1. Al4Se3S (No. 156): vdW-DF-C09 hole conductivity effective mass (directional harmonic mean) 0.422 m_0
2. HfGe2SiO8 (No. 65), +1.2% uniaxial strain along [010]: DFT (PBEsol) hole conductivity effective mass (directional harmonic mean) 1.732 m_0, strain energy 1.849 meV/atom, tension-positive uniaxial stress 5.461 GPa